First-principles data

r2SCAN+rVV10 run on 180° DW on (100) in o-Hf0.5Zr0.5O2 (Pca21), with the tetragonal pattern kept and the polar layers shifted by half a cell, cations ordered in planes that alternate along c, at -1% biaxial strain across the polar axis finished: average length of the bonds formed by Hf within a ferroelectric domain = 2.135 Å, average length of the bonds formed by Zr within a ferroelectric domain = 2.150 Å, ⟨d(Hf)⟩ at the DW = 2.143 Å, ⟨d(Zr)⟩ at the DW = 2.159 Å, avg. Hf bond length, DW migration TS = 2.157 Å, avg. Zr bond length, DW migration TS = 2.154 Å
r2SCAN+rVV10 run on alpha-cristobalite SiO2 (101) surface bearing 4.9 F per square nanometre, ligand transfer F* + SOCl2 → Cl* + SOFCl, which hands Cl to a top Si atom (originally bonded to 3 O and 1 F), A = 1.63 nm² per surface cell finished: length of the newly formed Cl-Si bond in the product = 2.01 Å
HSE06 run on Zr on Mo's site in free-standing monolayer 2H-MoSe2 (remark: the spin is unsure; such sites, shapes and spins missed their lab check) finished: overall spin moment when the charge is +1 = 3 Bohr magnetons, overall spin moment when the charge is 0 = 2 Bohr magnetons
r2SCAN run on diamond cubic Si, v_Si-B_Si complex, charge 0, Cs symmetry, local vibrational mode: the highest of 2 finished: change in harmonic wavenumber when the defect's boron-11 atom is replaced by boron-10 = 26.6 cm⁻¹
HSE06+D3(BJ)//r2SCAN+rVV10 run on 6-atom ruthenium cluster supported on bare β-Si3N4(0001), prior to any reaction with the substrate (remark: the same calculation in r2SCAN+rVV10 missed its lab check; the program warned about an electronic state; the surface is metastable, as it has a lower form) finished: energy of the heaped or upright form less the flat-lying form = 1.90 eV
r2SCAN+rVV10 run on freestanding (111)-oriented HfO2 thin film 2 cation layers thick, cut from the ferroelectric orthorhombic Pca2_1 phase, [001] polar axis, adsorbate-free, equilibrium in-plane lattice, areas and face polarity taken before relaxation (remark: not checked against measurements; the film left that phase as it relaxed, and what it became depends on the search) finished: average cation Bader charge in cation layer 1 (counted from the positive polar surface) = 2.64 e, average cation Bader charge in cation layer 2 (counted from the positive polar surface) = 2.64 e
rev-vdW-DF2 run on CH3C(O)CH2O(ads) on Cu(111) finished: q_ads (Bader) = -0.59 e, adsorption-induced work function change at a coverage of one adsorbate per 0.9 nm² = -1.51 eV, highest-frequency harmonic mode of the adsorbate = 3050 cm⁻¹
r2SCAN+rVV10 run on hydroxylated α-Al2O3(0001) with a bridging OH density of 15.3 nm⁻², band of the bend of CH bonded to two C (the 6th highest in wavenumber of 7 such; one mode per cell) at the reacting site after the step O-H* + Hf(MeCp)2Me(OMe) → O-Hf(MeCp)2(OMe)* + CH4, A_cell = 1.4 nm² (remark: not checked against measurements; the product may have lower forms) finished: absolute IR intensity A per cell (E-field perpendicular to the surface) = 0.1 km/mol